First-principles data

formula & symmetry & system & functional & result \\
\hline
K2CuMnF6 & No. 127 & - & r2SCAN+U & cell volume per atom 14.0 A^3/atom \\
Li3InBr6 & No. 12 & - & r2SCAN+rVV10 & enthalpy of formation -1.42 eV atom⁻¹ \\
La3GdO6 & P-3m1 & - & DFT (r2SCAN) & magnetic moment per atom 0.00 μ_B/atom \\
KCoFe3O7 & No. 143 & - & r2SCAN+U & cell volume per atom 13.0 A^3/atom \\
BaHfWO6 & No. 149 & - & DFT (r2SCAN) & magnetic moment per atom 0.00 μ_B/atom \\
NaGa2H7 & No. 167 & - & DFT (r2SCAN) & cell volume per atom 16.0 A^3/atom \\
Mn7Cu2Bi8 & No. 164 & transition: Curie & PBE linear response, mean field & linear-response mean-field estimate of the Curie point 647 K \\
Na2Nb4O11 & No. 167 & - & hybrid DFT (HSE06) & magnetic moment per atom 0.00 μ_B/atom \\
CaScO2(NO2) & No. 35 & - & hybrid DFT (HSE06) & cell volume per atom 13.2 A^3/atom \\
CaGd2B6C3 & No. 166 & - & DFT (r2SCAN) & density 5.40 g/cm3; decomposition energy (negative if stable) 82 meV atom⁻¹; atomisation energy per atom 6.29 eV atom⁻¹; density of states at the Fermi level 0.33 per eV per atom \\
LuRu3B2 & P6/mmm & - & DFT-PBE & magnetic moment per atom 0.00 μ_B/atom \\
PaAl3 & No. 221 & - & DFT-PBEsol & ω_ln 21.1 meV; twice the first moment of the Eliashberg function α²F(ω) 151 meV² \\
CsLiAu2S2 & No. 66 & - & DFT-PBEsol & cell volume per atom 24.8 A^3/atom \\
Rh13Cu2 & I4/mmm & - & DFT (r2SCAN) & density 12.03 g/cm3; decomposition energy (negative if stable) 27 meV atom⁻¹; atomisation energy per atom 5.19 eV atom⁻¹; density of states at the Fermi level 1.17 per eV per atom \\
post-perovskite CaRhO3 & - & - & r2SCANh & largest atom-resolved magnetic moment 0.51 Bohr magnetons; J_s 0.00 T \\
Ni2Al2Si & No. 156 & - & a calculation of the electrons' pair interaction (RPA screening on LDA's bands, with Morel-Anderson retardation) & renormalized Coulomb parameter μ* at a phonon frequency of 25 meV 0.07 \\
BiAlO3 & No. 8 & - & G0W0 from r2SCAN & calculated minimum direct gap minus fundamental gap from G0W0, excluding exciton binding 0.56 eV \\
BaMgTe2 & No. 62 & - & hybrid DFT (HSE06) & calculated band gap 2.34 eV \\
BaThO3 & No. 74 & - & hybrid DFT (HSE06) & calculated minimum direct band gap 5.11 eV \\
MnReF6 & No. 87 & - & DFT (r2SCAN) & r²SCAN-calculated μ_0M_s 0.18 T \\
Ta5S2 & No. 139 & - & r2SCAN+rVV10 & density 13.54 g/cm3; decomposition energy (negative if stable) 36 meV atom⁻¹; atomisation energy per atom 7.44 eV atom⁻¹; density of states at the Fermi level 0.40 per eV per atom \\
TlAuI3 & No. 14 & - & hybrid DFT (HSE06) & calculated minimum direct band gap 0.66 eV \\
InBS3 & No. 167 & - & hybrid DFT (HSE06) & calculated minimum direct band gap 1.53 eV \\
CsOsTeO6 & No. 13 & - & r2SCAN+rVV10 & density 6.90 g/cm3; decomposition energy (negative if stable) -27 meV atom⁻¹; atomisation energy per atom 4.62 eV atom⁻¹ \\